DFT results

compound	space group	case	theory	remark	effective mass of electrons [m_0]
GeClI	Pnma, no. 62	-	r2SCAN+rVV10	-	0.43
RbYIn2Cl6	R3, no. 146	-	GGA-PBEsol	doubtful	2.17
MgY2SiN4	I-42m, no. 121	-	mBJ	-	0.38
RbMg4Sb3	P4/mmm, no. 123	-1% uniaxial strain along [001]	mTASK	-	0.40
Ba2AsBr	R-3m	-	EV93	-	0.53
Cd2TaN3	C2/m, no. 12	-	HSE	doubtful	0.81
Sb4TeSe3Br4	P3m1, no. 156	-	TM	-	0.32
MgGe2Sn2O5	Cm, no. 8	-	AM05	doubtful: the cell's symmetry or starting geometry may have kept it from a lower structure	0.48
SrSn2Se3	Immm, no. 71	-	GGA-PBEsol	-	0.14
Li3TaSe4	I-42m, no. 121	-	HSE	-	1.24
lapieite (CuNiSbS3)	-	-0.5% biaxial strain in the (001) plane	GGA-PBEsol	doubtful: the gap is so narrow that the bands may be inverted	0.39
TlVN2	Fd-3m	-	GGA-PBEsol	-	0.22
C14H8N2	P21, no. 4	at 3 GPa	r2SCAN+D3(BJ)	doubtful: this method may have relaxed the cell to another structure than the given one	2.03
Ag2SiS3	P21/c, no. 14	+1% uniaxial strain along [010]	r²SCAN	-	0.27
SF6	Im-3m, no. 229	at 6 GPa	r2SCAN+D3(BJ)	-	0.82
SrBa2Te3	P-3m1	-	LDA (VWN)	-	0.37